{"compound": "scheelite-type BaWO₄", "space_group": "I4₁/a, tetragonal", "lab value": "formation enthalpy -407.7 kcal/mol (298 K)", "method": "r²SCAN+rVV10", "energy of formation [eV/atom]": -2.90}
{"compound": "orthorhombic MoIrSi", "space_group": "Pnma, orthorhombic", "method": "DFT (r2SCAN)", "energy of formation [eV/atom]": -0.57}
{"compound": "tetragonal ScMn₄Al₈", "space_group": "I4/mmm, tetragonal", "method": "DFT (r2SCAN)", "largest atomic moment [μB]": 2.60, "magnetisation [T]": 0.00, "size of the spin polarisation at Fermi level [%]": 0.00, "lead of parallel spins over the best other order [meV per magnetic atom]": -22}
{"compound": "orthorhombic CaPbSnO₃", "space_group": "Pnma, orthorhombic", "system": "non-spin-polarized", "method": "DFT (r2SCAN)", "volume [Å³/atom]": 18.9}
{"compound": "orthorhombic ordered TiGe₀.₅Si₁.₅", "space_group": "Pmmn, orthorhombic", "system": "interstitial Ga atom (Gaᵢ)", "method": "DFT (r2SCAN)", "remark": "with one Si atom pushed out of its site, with the framework broken", "binding energy of one added Ga atom [eV]": -4.07}
{"compound": "orthorhombic CaY₁₅Si₁₆", "space_group": "Cmm2, orthorhombic", "method": "DFT (r2SCAN)", "density [g/cm³]": 4.34, "energy above competing phases [meV/atom]": 6, "cohesive energy [eV/atom]": 5.21, "states at Fermi level [per eV per atom]": 0.48}
{"compound": "(221) tetragonal FeCoPt₂ surface", "space_group": "P4/mmm, tetragonal", "method": "DFT (r2SCAN)", "surface energy [J/m2]": 2.27}
{"compound": "orthorhombic Ag₃AsS₄", "space_group": "Pmn2₁, orthorhombic", "system": "interstitial Ni atom (Niᵢ)", "method": "r²SCAN, against HSE06's band edges", "defect's donor level, below the conduction-band bottom [eV]": 0.41, "defect's acceptor level, above the valence-band top [eV]": 1.31, "defect's deepest level, from the nearer band edge [eV]": 0.41}
{"compound": "(001) orthorhombic Pd₂S₃ surface", "space_group": "Pmmn, orthorhombic", "method": "DFT (r2SCAN)", "adsorption energy of H by r2SCAN [eV]": 0.83, "adsorption energy of CO by r2SCAN [eV]": -0.075, "adsorption energy of H less that of CO by r2SCAN [eV]": 0.90}
{"compound": "cubic ordered CoGe₀.₀₆₂₅Si₀.₉₃₇₅", "space_group": "Fm3̄m, cubic", "method": "DFT (r2SCAN)", "energy of formation [eV/atom]": -0.29}
{"compound": "triclinic SrFeSbO₅", "space_group": "P1̄, triclinic", "method": "DFT (r2SCAN)", "largest atomic moment [μB]": 3.67, "magnetisation [T]": 0.00, "lead of parallel spins over the best other order [meV per magnetic atom]": -26.3}
{"compound": "(013) orthorhombic ordered GeSe₀.₅S₀.₅ surface", "space_group": "Pmc2₁, orthorhombic", "method": "r²SCAN+rVV10", "surface energy [J/m2]": 0.37}